Computed values

## a-Ta2O5 (4.7 OH/nm²), reaction O-H* + HfCl4 → O-HfCl3* + HCl at a full inhibitor layer of butylphosphonic acid (bound by BuPO3H2 + OH* → PC4H10O3* + H2O; 4.7 per nm²), less one molecule per cell,, surface cell area 1.27 nm²
r2SCAN+rVV10 results
remark: an unconfirmed saddle; one patch of a glass that a learned potential made; the reference layer relaxed to a lower form; the slab has a lower form
reacting H-Cl distance at the transition state: 1.36 angstrom
reacting Hf-O distance at the transition state: 2.11 angstrom
reacting O-H distance at the transition state: 1.56 angstrom
reacting Hf-Cl distance at the transition state: 2.76 angstrom

## gaseous BH3(NHMe2), name: (dimethylamine)trihydridoboron
ωB97M-V without VV10//ωB97X-D3(BJ) results
remark: not checked against measurements
electronic contribution to the mean static polarizability: 8.21 Å^3

## gas-phase EI fragmentation ReOF4 + e⁻ → [ReOF3]⁺ + F + 2e⁻
r2SCAN-D4//ωB97X-D3(BJ) results
remark: not checked against measurements
thermodynamic threshold energy at 0 K: 14.41 eV

## amorphous InGaZnO4 with no adsorbates or capping groups, etch step CF4(g) → CF3 (on 1 O) + F (on 1 Ga and 1 Zn) (CF4 breaking its C-F bond), cell area 1.16 nm²
r2SCAN+rVV10 results
remark: one patch of a glass that a learned potential made; charges from the smooth valence density
AIM atomic charge of the reacting Zn at the TS geometry: 1.33 e
AIM atomic charge of the reacting O at the TS geometry: -1.09 e
AIM atomic charge of the reacting C at the TS geometry: 2.39 e
AIM atomic charge of the reacting F at the TS geometry: -0.69 e

## the aqueous cleavage of the Si-O bond of Si(OSiH3)F2-OSiH3 (a cluster model of SiO2) by HF with H3O⁺, 3 further explicit waters, etchant at 1 mol/L, its parts already together, associative path
DLPNO-CCSD(T)/CBS//B3LYP-D4 plus ωB97M-V/SMD solvation results
remark: this method missed its lab check
ΔG of the product complex vs. separated reactants (25 °C): 31.0 kJ/mol

## Na monomer on Co(0001)
RPBE results
remark: the same calculation in r2SCAN+rVV10 missed its lab check on barriers
adatom migration barrier for hopping in the most favorable direction: 0.005 eV

## SiCl(CH3)3 + Si2H6 → CH3SiCl(CH3)SiH3 + SiH3CH3 (silylation, gas phase)
transition-state theory with Eckart tunneling on PW6B95-D3(BJ)//ωB97X-D3(BJ) results
remark: not checked against measurements
log10 of the high-pressure-limit rate constant (cm³ molecule⁻¹ s⁻¹) at 100 °C: -59.6
log10 of the high-pressure-limit rate constant (cm³ molecule⁻¹ s⁻¹) at 200 °C: -50.3
log10 of the high-pressure-limit rate constant (cm³ molecule⁻¹ s⁻¹) at 300 °C: -44.2
log10 of the high-pressure-limit rate constant (cm³ molecule⁻¹ s⁻¹) at 400 °C: -39.9

## beta-Si3N4 in P63/m, no. 176, C–vacancy defect pair (CSi–VSi), charge 0, spin 1, about C1 symmetry, nucleus: N with 1 N at 1.37 Å and 2 Si at 1.84 to 1.85 Å, 3.71 Å from the atom with the most spin
r2SCAN on HSE06 geometries results
remark: the ground state is unsure
¹⁴N nuclear quadrupole coupling constant: 3.94 MHz
spin-up minus spin-down electron count in the atom's Voronoi cell: 0.401 electrons